Relaxed structures from a DFT study of N on As's site next to Sn on Ga's site in GaAs (F-43m)

They can include metastable forms, forms that only their symmetry keeps from distorting, and reference structures, such as a clean host or a free molecule. Many lattices were held, and may come from another functional. Learned potentials proposed many of the starting structures, and made any amorphous part.

A supercell with the defect (107 As, 107 Ga, 1 N and 1 Sn atoms, charge -1), relaxed in r2SCAN:
216
Lattice="0 0 -17.0037 17.0042 0 0 0 -17.0043 0" pbc="T T T"
Ga 2.823 -14.19 -16.984
Ga 14.131 -14.131 -16.979
Ga 5.665 -11.341 -17.001
Ga 11.317 -11.317 -17
Ga 11.341 -5.666 -17.001
Ga 14.19 -2.822 -16.984
As 1.423 -4.138 -15.703
As 4.137 -1.423 -15.704
As 7.077 -15.59 -15.59
As 12.731 -15.574 -15.573
As 4.25 -12.755 -15.59
As 9.907 -12.747 -15.587
As 15.574 -12.731 -15.572
As 1.416 -9.916 -15.587
As 7.08 -9.914 -15.589
As 12.747 -9.907 -15.586
As 4.244 -7.074 -15.592
As 9.914 -7.08 -15.589
As 15.59 -7.077 -15.59
As 7.074 -4.244 -15.592
As 12.754 -4.25 -15.59
As 9.916 -1.416 -15.587
As 1.393 -15.495 -15.5
As 15.495 -1.393 -15.501
Ga 2.821 -16.982 -14.192
Ga 5.664 -14.171 -14.17
Ga 11.318 -14.162 -14.161
Ga 2.829 -11.338 -14.171
Ga 8.493 -11.331 -14.168
Ga 14.162 -11.318 -14.161
Ga 0.001 -8.491 -14.171
Ga 5.659 -8.495 -14.173
Ga 11.331 -8.493 -14.168
Ga 8.495 -5.659 -14.173
Ga 14.171 -5.664 -14.17
Ga 2.814 -5.591 -14.243
Ga 5.591 -2.813 -14.244
Ga 11.338 -2.829 -14.171
Ga 16.982 -2.822 -14.192
Ga 8.491 -0.001 -14.171
Ga 14.118 -16.977 -14.114
Ga 16.977 -14.118 -14.114
As 4.25 -15.59 -12.754
As 7.08 -12.751 -12.751
As 4.248 -9.917 -12.756
As 9.916 -9.916 -12.752
As 7.082 -7.082 -12.757
As 12.751 -7.08 -12.751
As 1.422 -7.046 -12.789
As 15.59 -4.25 -12.754
As 4.239 -4.239 -12.77
As 9.917 -4.248 -12.756
As 1.41 -1.41 -12.766
As 7.045 -1.422 -12.789
As 9.907 -15.587 -12.746
As 15.571 -15.571 -12.726
As 1.411 -12.718 -12.719
As 12.747 -12.747 -12.747
As 15.587 -9.907 -12.746
As 12.718 -1.411 -12.719
Ga 2.828 -8.485 -11.357
Ga 5.661 -5.661 -11.351
Ga 8.485 -2.828 -11.357
Ga 5.665 -17.002 -11.34
Ga 11.313 -17.001 -11.311
Ga 2.829 -14.171 -11.337
Ga 8.493 -14.169 -11.331
Ga 14.16 -14.16 -11.314
Ga 5.662 -11.335 -11.335
Ga 11.332 -11.332 -11.331
Ga 17.001 -11.313 -11.311
Ga 8.499 -8.499 -11.337
Ga 14.169 -8.493 -11.331
Ga 11.335 -5.662 -11.335
Ga 17.002 -5.665 -11.34
Ga 2.825 -2.825 -11.345
Ga 14.171 -2.829 -11.337
Ga -0.001 0.001 -11.337
As 1.416 -15.587 -9.916
As 7.081 -15.589 -9.914
As 12.745 -15.587 -9.905
As 4.248 -12.756 -9.917
As 9.916 -12.753 -9.916
As 15.587 -12.746 -9.905
As 1.422 -9.907 -9.91
As 7.084 -9.92 -9.92
As 12.753 -9.916 -9.916
As 4.251 -7.086 -9.93
As 9.92 -7.084 -9.92
As 15.589 -7.081 -9.914
As 7.085 -4.251 -9.93
As 1.416 -4.249 -9.921
As 12.756 -4.248 -9.917
As 4.249 -1.416 -9.921
As 9.907 -1.422 -9.91
As 15.587 -1.416 -9.916
Ga 0.001 -14.172 -8.491
Ga 5.659 -14.173 -8.495
Ga 11.331 -14.169 -8.491
Ga 2.828 -11.355 -8.487
Ga 8.5 -11.337 -8.499
Ga 14.169 -11.331 -8.491
Ga 0.002 -8.499 -8.497
Ga 5.666 -8.505 -8.505
Ga 11.337 -8.5 -8.499
Ga 2.834 -5.674 -8.513
Ga 8.505 -5.666 -8.505
Ga 14.173 -5.659 -8.495
Ga 0.005 -2.83 -8.496
Ga 5.674 -2.834 -8.513
Ga 11.355 -2.828 -8.487
Ga 2.83 -0.005 -8.496
Ga 8.499 -0.002 -8.497
Ga 14.172 -0.001 -8.491
As 4.245 -15.592 -7.075
As 9.915 -15.589 -7.079
As 15.59 -15.59 -7.077
As 7.084 -12.757 -7.083
As 12.752 -12.752 -7.079
As 4.251 -9.929 -7.086
As 9.92 -9.92 -7.084
As 15.589 -9.915 -7.079
As 1.42 -7.088 -7.088
As 7.09 -7.09 -7.09
As 12.757 -7.084 -7.083
As 4.269 -4.269 -7.112
As 9.929 -4.251 -7.086
As 15.592 -4.245 -7.075
As 1.419 -1.419 -7.075
As 7.088 -1.42 -7.088
As 1.423 -12.787 -7.048
As 12.787 -1.423 -7.048
Ga 8.496 -14.173 -5.657
Ga 14.172 -14.172 -5.662
Ga -0.002 -11.342 -5.664
Ga 5.663 -11.349 -5.662
Ga 11.336 -11.336 -5.66
Ga 2.834 -8.512 -5.673
Ga 8.506 -8.506 -5.665
Ga 14.173 -8.496 -5.657
Ga 0.007 -5.674 -5.671
Ga 5.676 -5.676 -5.675
Ga 11.349 -5.663 -5.662
Ga 2.863 -2.863 -5.692
Ga 8.512 -2.834 -5.673
Ga 5.674 -0.007 -5.671
Ga 11.342 0.002 -5.664
Ga 2.818 -14.239 -5.596
Ga 14.239 -2.818 -5.596
Ga -0.001 0.001 -5.641
As 7.087 -9.929 -4.251
As 4.269 -7.111 -4.268
As 9.929 -7.087 -4.251
As 1.456 -4.285 -4.286
As 7.111 -4.269 -4.268
As 4.285 -1.456 -4.286
As 7.074 -15.591 -4.243
As 12.757 -15.592 -4.248
As 4.242 -12.767 -4.241
As 9.918 -12.756 -4.247
As 15.592 -12.757 -4.248
As 1.416 -9.921 -4.249
As 12.756 -9.918 -4.247
As 15.591 -7.074 -4.244
As 12.767 -4.242 -4.241
As 9.921 -1.416 -4.249
As 1.43 -15.7 -4.146
As 15.699 -1.43 -4.146
Ga 2.863 -5.69 -2.861
Ga 5.69 -2.863 -2.861
Ga 14.197 -16.989 -2.821
Ga 5.592 -14.242 -2.815
Ga 11.34 -14.172 -2.829
Ga 16.989 -14.197 -2.821
Ga 8.487 -11.357 -2.827
Ga 2.826 -11.344 -2.826
Ga 14.172 -11.34 -2.829
Ga 0.005 -8.496 -2.829
Ga 5.674 -8.513 -2.833
Ga 11.357 -8.487 -2.827
Ga 8.513 -5.674 -2.833
Ga 14.242 -5.592 -2.815
Ga 11.344 -2.826 -2.826
Ga 8.497 -0.005 -2.829
Ga 0.367 -2.732 -2.738
Ga 2.731 -0.368 -2.737
N 1.834 -1.836 -1.851
As 4.28 -4.28 -1.452
As 4.137 -15.702 -1.426
As 9.917 -15.588 -1.416
As 15.523 -15.523 -1.389
As 1.412 -12.764 -1.412
As 7.046 -12.788 -1.422
As 12.727 -12.727 -1.41
As 4.249 -9.921 -1.416
As 9.91 -9.91 -1.421
As 15.588 -9.917 -1.416
As 1.419 -7.074 -1.42
As 7.087 -7.087 -1.421
As 12.788 -7.046 -1.422
As 9.921 -4.249 -1.416
As 15.701 -4.138 -1.426
As 7.074 -1.419 -1.419
As 12.764 -1.412 -1.412
Ga 2.723 -2.723 -0.37
Sn 0.237 -0.237 -0.194
Ga 5.64 -17.001 0.001
Ga 8.492 -14.172 -0.001
Ga 0 -11.338 0.001
Ga 2.83 -8.496 -0.005
Ga 8.499 -8.499 -0.001
Ga 14.172 -8.492 -0.001
Ga 5.67 -5.67 -0.007
Ga 17.001 -5.641 0.001
Ga 8.496 -2.83 -0.005
Ga 11.338 0 0.001
